Computed values

Rh₃Si₂(0001) surface (P-3m1, No. 164), d_slab = 10.1 Å by PBE => electronic DOS in a window of about ±0.2 eV centered on the Fermi energy 0.549 states/eV per atom
ordered In₀.₂₅Al₀.₇₅ (P6₃/mmc, No. 194) by PBE (remark: doubtful) => electronic DOS in a window of about ±0.2 eV centered on the Fermi energy 0.385 states/eV per atom
AgAl, (11-20) film, ~9 Å thick, outermost Al replaced by Sn by revPBE+D3 (remark: doubtful) => electronic DOS in a window of about ±0.2 eV centered on the Fermi energy 0.404 states/eV per atom
ZrCuSiAs(100) surface (P4/nmm, No. 129), d_slab = 3.6 Å by PBEsol => electronic DOS in a window of about ±0.2 eV centered on the Fermi energy 0.684 states/eV per atom
orthorhombic PtSi (Pnma), (001) surface, 8.9 Å film by PBEsol => electronic DOS in a window of about ±0.2 eV centered on the Fermi energy 0.381 states/eV per atom
Ta₆C₅Si, (100) film, approximately 10 Å thick, {110} in cubic notation by PBE => electronic DOS in a window of about ±0.2 eV centered on the Fermi energy 0.375 states/eV per atom
rock-salt silicon carbide(001) surface (Fm-3m, No. 225), d_slab = 8.1 Å by PBE+D3 => electronic DOS in a window of about ±0.2 eV centered on the Fermi energy 0.304 states/eV per atom
TiPdSi2 (Pmn21), (010) surface, 11.4 Å film by PBEsol => electronic DOS in a window of about ±0.2 eV centered on the Fermi energy 0.579 states/eV per atom
alpha-Fe2O3 (R-3c) by PBEsol => electronic DOS in a window of about ±0.2 eV centered on the Fermi energy 0.791 states/eV per atom, degree of spin polarisation around EF -98.29 %, highest spin magnetic moment among all atomic sites 0.864 μB [measured: ordered moment 5 μB (α, corundum, for Fe)]
Ta₄C₅(001) surface (I4/m, No. 87), d_slab = 6.6 Å by PBE => electronic DOS in a window of about ±0.2 eV centered on the Fermi energy 0.298 states/eV per atom
body-centered cubic thallium(111) surface, d_slab = 5.7 Å by PBEsol (remark: doubtful) => electronic DOS in a window of about ±0.2 eV centered on the Fermi energy 0.576 states/eV per atom
HfZrC2 (P4/mmm), (110) surface, 7.0 Å film by PBE => electronic DOS in a window of about ±0.2 eV centered on the Fermi energy 0.191 states/eV per atom
PbSi₂Ge₃(010) surface (Imm2, No. 44), d_slab = 18.4 Å by PBEsol => electronic DOS in a window of about ±0.2 eV centered on the Fermi energy 0.172 states/eV per atom
CoRhAl(11-20) surface (P3m1, No. 156), d_slab = 5.4 Å by AM05 => electronic DOS in a window of about ±0.2 eV centered on the Fermi energy 1.298 states/eV per atom, degree of spin polarisation around EF -49.12 %, highest spin magnetic moment among all atomic sites 1.553 μB
MoGeSi(100) surface (Pmn2₁, No. 31), d_slab = 5.1 Å by PBE => electronic DOS in a window of about ±0.2 eV centered on the Fermi energy 0.638 states/eV per atom
rhodium (Rh), (0001) film, ~11 Å thick, outermost Rh replaced by Pd by PBE => electronic DOS in a window of about ±0.2 eV centered on the Fermi energy 1.937 states/eV per atom